First-principles data

Calculations on B2TeO6 (space group P-1) with r2SCAN+rVV10 yield a magnetization M of 0.00 μ_B/atom.

Calculations on PtInAl (space group P4/nmm) with r2SCAN meta-GGA yield a magnetization M of 0.00 μ_B/atom.

With r2SCAN meta-GGA, we obtain for PaZn3 (space group P63/mmc) a magnetization M of 0.00 μ_B/atom.

With r2SCAN meta-GGA, we obtain for LuPt2Au (space group I4/mmm) a magnetization M of 0.00 μ_B/atom.

Calculations on zirconium(I) chloride (ZrCl) (space group R-3m) with r2SCAN+D4 yield a magnetization M of 0.00 μ_B/atom.

With r2SCAN+rVV10, we obtain for YAg2Hg (space group Pmmn) a magnetization M of 0.00 μ_B/atom.

Calculations on NaIrB (space group P4/nmm) with r2SCAN meta-GGA yield a magnetization M of 0.00 μ_B/atom.

Calculations on beta-sodium metagallate with r2SCAN meta-GGA yield a magnetization M of 0.00 μ_B/atom.

Calculations on Lu2Pt (space group Pnma) with r2SCAN meta-GGA yield a magnetization M of 0.00 μ_B/atom.

With r2SCAN meta-GGA, we obtain for MgPt2Al4 (space group R-3m) a magnetization M of 0.00 μ_B/atom.

Calculations on potassium peroxodicarbonate (KCO3) (space group P-1) with r2SCAN meta-GGA yield a magnetization M of 0.00 μ_B/atom.

With r2SCAN+rVV10, we obtain for LiGeBr3 (space group Pnma) a magnetization M of 0.00 μ_B/atom.

Calculations on SrAlSbTe (space group P3m1) with r2SCAN meta-GGA yield a magnetization M of 0.00 μ_B/atom.

Calculations on NaPa3O8 (space group Pm-3m) with r2SCAN+rVV10 yield a magnetization M of 0.00 μ_B/atom.

With r2SCAN meta-GGA, we obtain for NaLa2Zn5I2 (space group R-3m) a magnetization M of 0.00 μ_B/atom.

With r2SCAN+rVV10, we obtain for TlPo2 (space group I4/mmm) a magnetization M of 0.00 μ_B/atom.

With r2SCAN+rVV10, we obtain for Ti2(CN2)N2 (space group P-3m1) a magnetization M of 0.00 μ_B/atom.

With r2SCAN meta-GGA, we obtain for Y3RuTe2 (space group P-3m1) a magnetization M of 0.00 μ_B/atom.

Calculations on α-PtO2 (space group P-3m1) with r2SCAN+rVV10 yield a magnetization M of 0.00 μ_B/atom.

With r2SCAN meta-GGA, we obtain for GdIrBeH2 (space group P63/mmc) (remark: the magnetic order is undecided) a magnetization M of 1.45 μ_B/atom.

Calculations on Rb4Sr2Sb2O (space group I4/mmm) with DFT (PBEsol) yield a magnetization M of 0.00 μ_B/atom.

With r2SCAN meta-GGA, we obtain for LaCuO3 (space group Pm-3m) a magnetization M of 0.00 μ_B/atom.

Calculations on KCuP (space group P-6m2) with r2SCAN meta-GGA yield a magnetization M of 0.00 μ_B/atom.

With HSE06 hybrid DFT, we obtain for trigonal dilithium hexafluorozirconate a magnetization M of 0.00 μ_B/atom.